Si0.5Ge0.5(100)-(2×1), with one F on each dimer atom, etch step H(g) → H (on the site's neighbour Si), with the surface's Ge-Si parted (the first reaction of H• near the Si-Si back bond of (*GeF)(*Si)2SiF), near the site: one Si that starts bonded to Si at 2.35, Ge at 2.40, Ge at 2.40 and Ge at 2.40 Å, 1.22 nm² cell by r²SCAN+rVV10 (remark: its k-points omit Γ, so the gap may be too wide; one random arrangement of the alloy) -> highest occupied level of the slab (before the step, relative to vacuum) -7.05 eV, lowest unoccupied level of the slab (before the step, relative to vacuum) -5.64 eV
a single Fe adatom on hydroxylated monoclinic HfO2(-111), with 2.3 terminal OH and 2.3 bridging OH per nm², unreacted with the surface by PBEsol (remark: the same calculation in r2SCAN+rVV10 missed its lab check) -> binding energy against the free atom (positive if bound) 2.14 eV
gas-phase dissociation AlCl2(StBu) → AlCl(StBu) + Cl by CCSD(T)//ωB97X-D3(BJ) (remark: not checked against measurements) -> bond dissociation energy at 0 K 5.00 eV
a-InGaZnO (In:Ga:Zn = 1:3:2), In atom (with a share of the trapped electrons; neighbours O at 2.12, 2.14, 2.21 and 2.33 Å; nearest metal In at 2.91 Å; 1.77 Å from the defect) at an O vacancy (charge 0; the missing O was bonded to 2 In and 1 Ga; nearest metals In at 1.3 Å, In at 1.8 Å, Ga at 2.9 Å, Zn at 3.3 Å and Zn at 3.5 Å) by HSE06 ΔSCF on r²SCAN geometries (remark: not checked against measurements; a learned potential made the glass) -> core-level In 3d binding-energy shift (relative to its element's mean in the defect-free film) -0.27 eV
inward hopping of H at the Mo (100) facet, 1.3 H atoms/nm², from its most stable site on the surface to that up to 2.15 Å deep, no tunneling by r²SCAN+rVV10 + harmonic transition-state theory on rescaled rev-vdW-DF2 geometries and vibrations (remark: the same calculation in rev-vdW-DF2 missed its lab check; rough, as the saddle is mainly a motion of other atoms) -> log10 of the rate constant in s⁻¹ (200 °C) -2.4, log10 of the rate constant in s⁻¹ (300 °C) 0.3, log10 of the rate constant in s⁻¹ (400 °C) 2.2
zinc-blende AlAs (space group F-43m), Hf on Al's site, charge +1 by PBEsol (partly with r²SCAN force constants) + T-matrix (remark: not checked against measurements; the defect's scattering is probably a little low; a charged defect's resonance can depend on the cell's size) -> lowest resonant phonon-scattering frequency (sharp or broad, from the scattering phase shifts) 1.6 THz
Ir (space group Fm$\bar{3}$m), randomly distributed Ag_Ir substitutional defects, 5.8 per 100 lattice sites, atoms at rest, averaged over directions by PBEsol + Kubo-Greenwood -> residual resistivity 18.8 μΩ cm, residual resistivity per defect concentration 3.3 μΩ cm per % of sites
*CH$_{3}$CH$_{2}$I → *CH$_{2}$CH$_{2}$I + *H on Ru(0001) predosed with iodine to 4.9 atoms nm⁻², 1.02 nm² cell by r²SCAN+rVV10//rev-vdW-DF2 (remark: the same calculation in rev-vdW-DF2 missed its lab check on clean surfaces' barriers; the clean surface's value is doubtful) -> energy of the transition state less that on the clean surface, both relative to the gas 1.71 eV
a-InGaZnO (In:Ga:Zn = 1:4:1), O atom (bonded to 3 Ga; 2.69 Å from the defect) at interstitial H (charge +1; as a hydroxyl; nearest metals Ga at 2.4 Å, In at 2.7 Å, Ga at 3.0 Å, Zn at 3.1 Å and Ga at 3.4 Å) by r2SCAN (remark: not checked against measurements; a learned potential made the glass; without the cell's charged background, about 0.2 eV higher per unit of positive charge; with the core hole its sign may differ) -> initial-state O 1s binding-energy shift (relative to its element's mean in the defect-free film) -0.23 eV, initial-state O 1s binding-energy shift (relative to the same atom without the defect) 0.12 eV
Sc in place of one Al atom in the top plane of the Al/Ir-terminated IrAl(110) surface by rev-vdW-DF2 (remark: this method missed its lab check on pure metals) -> substitution energy (Sc taken from solid Sc, Al returned to solid Al) -0.56 eV, segregation energy (from the like site 4.4 Å deep, negative if this site is favored) -0.44 eV
MgO (space group Fm-3m), B on Mg's site next to N on O's site, charge +1, spin 1/2, about Cs symmetry, nucleus: O with 6 Mg at 2.08 to 2.18 Å, 2.93 Å from the atom with the most spin, mean of 2 alike by HSE06 (remark: this charge is never the stable one) -> principal ¹⁷O hyperfine value (smallest in size) -0.05 MHz, principal ¹⁷O hyperfine value (middle in size) -0.07 MHz, principal ¹⁷O hyperfine value (largest in size) -23.6 MHz, core-polarization part of the isotropic ¹⁷O hyperfine coupling 6.43 MHz
HfZrO$_{4}$ (space group Cmmm), Rh$_{\mathrm{Hf}}$, with the pure elements as reservoirs by HSE06 (remark: a hybrid suits this metal reservoir poorly; not checked against measurements) -> formation energy with Fermi level in mid gap 8.40 eV, most stable charge with Fermi level in mid gap -1 e, formation energy with Fermi level at valence band top (charge +1) 8.38 eV, formation energy with Fermi level at valence band top (charge 0) 9.36 eV, formation energy with Fermi level at valence band top (charge -1) 11.08 eV, formation energy with Fermi level at valence band top (charge -2) 14.95 eV
reaction Ru(C6H6)(chd)* → Ru(chd)* + C6H6* on Al-terminated RuAl(100) precovered with 16.1 H per nm², 1.61 nm² cell, chd: 1,3-cyclohexadiene by RPBE//rev-vdW-DF2 (remark: DFT didn't follow the whole path) -> activation barrier from the adsorbed reactant 1.26 eV
amorphous Ga-Zn oxide (Ga:Zn = 1:1), O atom (bonded to 1 Ga and 2 Zn; 3.29 Å from the defect) at interstitial H (charge -1; as a hydroxyl; nearest metals Ga at 2.4 Å, Ga at 2.6 Å, Zn at 2.7 Å, Ga at 2.8 Å and Ga at 2.8 Å) by r2SCAN (remark: not checked against measurements; a learned potential made the glass; metals trap two of the electrons; without the cell's charged background, about 0.2 eV higher per unit of positive charge; with the core hole its sign may differ) -> initial-state O 1s binding-energy shift (relative to its element's mean in the defect-free film) -0.04 eV, initial-state O 1s binding-energy shift (relative to the same atom without the defect) 0.04 eV
rhombohedral LaAlO3 (space group R-3c), Bi on Al's site, net spin 1 μB at charge +1 and 0 μB at charge 0 by DD-r²SCAN (remark: one charge is never the lowest (negative U); such values missed their lab check) -> vertical emission energy if radiative (electron capture at charge +1) 1.62 eV, vertical photoionization energy (electron release from charge 0) 4.16 eV, vertical emission energy if radiative (hole capture at charge 0) 2.09 eV, vertical photoionization energy (hole release from charge +1) 4.63 eV
NbAl3 (space group I4/mmm), La migration by the vacancy mechanism, on Al's site, paired with a vacancy of Al by PBEsol on r²SCAN geometries (remark: not checked against measurements; activation energies built on it missed their lab check) -> migration barrier (within the (001) plane) 2.59 eV, upper bound on the migration barrier (in all three dimensions) 3.09 eV, top of the highest hop in which the guest moves (above the lowest guest-vacancy pair) 2.59 eV
non-crystalline Ga-Zn oxide of metal composition Ga:Zn = 1:2, O atom (neighbours Zn at 1.85 Å (which has 3 O), Zn at 1.94 Å (4 O), Zn at 1.99 Å (5 O), Zn at 2.48 Å (5 O)), defect-free, quenched sample 4, 1 eV broadening, energy scale calibrated to ZnO's measured peak by r²SCAN with a full core hole (remark: not checked against measurements; a learned potential made the glass) -> peak cross-section of the O K-edge absorption (1st of 4 peaks) 0.92 Mb, peak cross-section of the O K-edge absorption (2nd of 4 peaks) 1.03 Mb, peak cross-section of the O K-edge absorption (3rd of 4 peaks) 0.46 Mb, peak cross-section of the O K-edge absorption (4th of 4 peaks) 0.70 Mb
α-Al$_{2}$O$_{3}$ (space group R$\bar{3}$c), Ge$_{\mathrm{Al}}$–Vac$_{\mathrm{O}}$ center, net spin 0 μB at charge +3 and 1 μB at charge +2, in a metastable form at charge +3 by HSE06 (remark: one charge is never the lowest (negative U); the pair isn't bound at some charges; such values missed their lab check) -> relaxation energy (charge +3, from the geometry of charge +2) 1.68 eV, Huang Rhys factor (charge +3, from the geometry of charge +2) 38, effective phonon energy (charge +3, along the +3/+2 configuration coordinate) 38 meV, relaxation energy (charge +2, from the geometry of charge +3) 1.75 eV, Huang Rhys factor (charge +2, from the geometry of charge +3) 39, effective phonon energy (charge +2, along the +3/+2 configuration coordinate) 38 meV
extra Ga atom at an interstitial site near the amorphous Al$_{2}$O$_{3}$/amorphous InGaZn$_{4}$O$_{7}$ interface, 4.6 Å into the amorphous Al2O3 from interface 2, bonded to 4 O at charge +3, bonded to 1 O at charge +1 by HSE06 (remark: one site in one model; one charge is only metastable; includes a wider rearrangement of the stack; the defect moves or rebonds away from this site; not converged with the cell's size; its depth differs with its charge; this method missed its lab check) -> transition level above valence band of amorphous Al2O3 (+3/+1) 3.69 eV, transition level below conduction band of amorphous Al2O3 (+3/+1) 1.74 eV
non-crystalline In-Ga oxide of metal composition In:Ga = 2:1, In atom (bonded to 5 O at 2.06 to 2.47 Å), defect-free, quenched sample 3 by HSE06 on r²SCAN geometries (remark: such values missed their lab check, which had only other elements; a learned potential made the glass) -> quadrupole coupling C_Q of ¹¹⁵In 358 MHz
Pb$_{2}$ZrTiO$_{6}$ (space group R3m), Pd$_{\mathrm{Pb}}$, on the 3a site with 9 O neighbours at a mean 2.77 Å by r²SCAN with HSE06 band edges (remark: a lower state may be missing; a charge may not be stable) -> zero phonon line (hole capture at charge -1) 2.40 eV, relaxation energy (hole capture at charge -1) 1.22 eV, mean phonon energy (hole capture at charge -1) 49 meV, classical barrier to nonradiative capture (hole capture at charge -1) 0.28 eV, emission width at 300 K (hole capture at charge -1) 0.67 eV
a-InGaZnO$_{4}$ terminated by OH at an areal density of 6.9 nm⁻², band of the O-H stretch of hydrogen-bonded OH bonded to Ga and In (one mode per cell) at the reacting site before the step O-MoO2Cl* + H2O → O-MoO2(OH)* + HCl (earlier: MoO2Cl2 binds at O-H and loses Cl as HCl), 1.2 nm² cell by r²SCAN+rVV10 (remark: such values missed their lab check in r2SCAN+rVV10; one small patch, and a learned potential made the glass) -> harmonic wavenumber 3372 cm-1, harmonic wavenumber with D in place of H 2459 cm-1
diffusion of the Si self-interstitial along the (211) twin boundary in C11b MoSi2 by r2SCAN (remark: not checked against measurements) -> segregation energy from the same defect in bulk MoSi2 (negative if bound) -3.30 eV
amorphous In-Ga-Zn oxide (In:Ga:Zn = 5:1:6), hydroxyl's O at interstitial H (charge -1; with two electrons trapped on metals) by LAK ΔSCF on r²SCAN geometries (remark: a learned potential made the glass; without the cell's charged background, about 0.2 eV higher per unit of positive charge; most sites may ionize in a larger cell; some sites aren't minima in HSE06; most sites include a lasting rearrangement of the glass; most sites are probably less stable than at charge +1) -> core-level O 1s binding-energy shift (relative to its element's mean in the defect-free film, mean over 31 sites) 1.21 eV, core-level O 1s binding-energy shift (relative to its element's mean in the defect-free film, lowest of 31 sites) 0.15 eV, core-level O 1s binding-energy shift (relative to its element's mean in the defect-free film, highest of 31 sites) 2.54 eV, core-level O 1s binding-energy shift (relative to its element's mean in the defect-free film, mean over the 6 sites where it's bonded to 2 In and 1 Zn) 1.40 eV, core-level O 1s binding-energy shift (relative to its element's mean in the defect-free film, mean over the 4 sites where it's bonded to 1 In, 1 Ga and 1 Zn) 1.58 eV, core-level O 1s binding-energy shift (relative to its element's mean in the defect-free film, mean over the 8 sites where it's bonded to 1 In and 1 Zn) 0.73 eV